| Compound | Method | Interlayer distance at the interface [Å] |
|---|---|---|
| TiAl(101) on Hf-ended SrHfO3(010) (orthorhombic perovskite structure) | r²SCAN+rVV10 | 1.92 |
| gold(111) coating on hafnium silicate (101) | r²SCAN+rVV10 | 2.55 |
| Nb(110) on PtSi(210) (MnP structure) | r²SCAN+rVV10 | 1.78 |
| potassium(110) coating on beryllium aluminate (100) | r²SCAN+rVV10 | 1.41 |
| cadmium(0001) coating on lithium tantalate (10−10) | r²SCAN+rVV10 | 2.56 |
| gold(111) coating on anatase-structured titanium dioxide (001) | r²SCAN+rVV10 | 2.42 |
| lanthanum(001) coating on palladium silicide (0001) | r²SCAN+rVV10 | 1.36 |
| CuZn(110) on LiGaO2(010) (β-NaFeO2 structure) | r²SCAN+rVV10 | 1.82 |
| iridium(111) coating on tungsten disilicide (001) | r²SCAN+rVV10 | 1.82 |
| Bi(0001) on LaOCl(001) (matlockite structure) | r²SCAN+rVV10 | 2.98 |
| platinum(111) coating on lanthanum indate (001) | r²SCAN+rVV10 | 1.96 |
| Ir(001) on ZnF2(110) (rutile structure) | r²SCAN+rVV10 | 1.99 |
| AgMg(110) coating on N-ended tungsten carbide-structured tantalum nitride (0001) | r²SCAN+rVV10 | 1.57 |
| Cu(111) on TiAl-ended Ti3AlC(001) (antiperovskite structure) | r²SCAN+rVV10 | 2.11 |
| silver(111) coating on tantalum(V) nitride (011) | r²SCAN+rVV10 | 1.54 |
| beryllium(0001) coating on magnesium oxide (110) | r²SCAN+rVV10 | 2.17 |